Computed values

Formula; System; Method; mag. moment on the In (atomic spheres, 16.28 fs) [μB]; mag. moment on the In (atomic spheres, 33.99 fs) [μB]; mag. moment on the In (atomic spheres, 50.29 fs) [μB]; mag. moment on the In (atomic spheres, 71.73 fs) [μB]; mag. moment on the In (atomic spheres, 94.18 fs) [μB]; mag. moment on the In (atomic spheres, 113.84 fs) [μB]
bare InAs(110) surface; recoil ejection of In from the surface, PKA: In with 3 In–As bonds to the surface, depth from topmost atom: 0.72 Å, E_PKA = 6.49 eV, direction: outward normal, cell: 1.57 nm², temperature: 0 K, one trajectory; r²SCAN molecular dynamics; 0.00; 0.00; 0.00; 0.09; 0.04; 0.02